Task: estimate the r²SCAN+rVV10 result for Pt4Te3I4 in P-1, triclinic.
Answer: net magnetization 0.00 μB/atom

Q: What does r²SCAN give for Ba6ThO8 in Fm-3m, cubic?
A: The net magnetization is 0.00 μB/atom.

Task: estimate the r²SCAN result for Ba2Mg(PO4)2 in P21/c.
Answer: net magnetization 0.00 μB/atom

Task: estimate the HSE06+D3 result for Sb4As2S3 in P-3m1, trigonal.
Answer: net magnetization 0.00 μB/atom

Task: estimate the r²SCAN+rVV10 result for InSe (indium monoselenide) in I4/mmm, tetragonal.
Answer: net magnetization 0.00 μB/atom

Q: What does r²SCAN give for Ti4ZnN2 in P6_3/mmc, hexagonal?
A: The net magnetization is 0.00 μB/atom.

Q: What does r²SCAN give for Zr3CdC2 in P6_3/mmc, hexagonal?
A: The net magnetization is 0.00 μB/atom.

Task: estimate the r²SCAN+rVV10 result for ThGeTe in I4/mmm.
Answer: net magnetization 0.00 μB/atom

Q: What does r²SCAN give for Y3Ni6Ge2 in Im-3m?
A: The net magnetization is 0.00 μB/atom.

Q: What does r²SCAN give for spinel MnV2O4 (remark: the magnetic order is undecided)?
A: The net magnetization is 0.43 μB/atom.
Experiment gives it a saturation moment per atom of 0.293 μB (spinel).

Task: estimate the r²SCAN result for La3AlSn3 in C2/m.
Answer: net magnetization 0.07 μB/atom

Task: estimate the r²SCAN+rVV10 result for Cu2CdSnTeSe3 in Cm, monoclinic.
Answer: net magnetization 0.00 μB/atom

Q: What does r²SCAN give for Ta6V3Ni3C2 in Imm2, orthorhombic?
A: The net magnetization is 0.00 μB/atom.

Task: estimate the r²SCAN result for Tl16Hg7TcTe16 in P1, triclinic.
Answer: net magnetization 0.00 μB/atom

Task: estimate the r²SCAN result for α-gallium oxide in R-3c, rhombohedral.
Answer: net magnetization 0.00 μB/atom

Task: estimate the revTPSS result for TaNbC in P3m1, trigonal.
Answer: net magnetization 0.00 μB/atom

Task: estimate the r²SCAN+rVV10 result for ScNbTe5 in P2_1/m, monoclinic.
Answer: net magnetization 0.00 μB/atom

Q: What does r²SCAN give for Cu3Ru4O12 in Im-3?
A: The net magnetization is 0.37 μB/atom.

Q: What does r²SCAN+rVV10 give for Eu7Er8YTe16 in R-3m, rhombohedral (remark: 4f moments left out; the magnetic order is undecided)?
A: The net magnetization is 0.22 μB/atom.

Q: What does r²SCAN+rVV10 give for Pt2S3 (platinum sesquisulfide) in R-3m, rhombohedral?
A: The net magnetization is 0.00 μB/atom.

Task: estimate the LDA result for CaB4 (calcium tetraboride) in P4/mbm, tetragonal.
Answer: net magnetization 0.00 μB/atom

Q: What does r²SCAN give for Hf2MnSi2 in P4/mbm, tetragonal?
A: The net magnetization is 0.52 μB/atom.

Q: What does r²SCAN+D4 give for Au2(SeO3)2(SeO4) in Cmc2_1, orthorhombic?
A: The net magnetization is 0.00 μB/atom.

Q: What does r²SCAN+U give for Ca2NiTeO6 in P2_1/c, monoclinic?
A: The net magnetization is 0.00 μB/atom.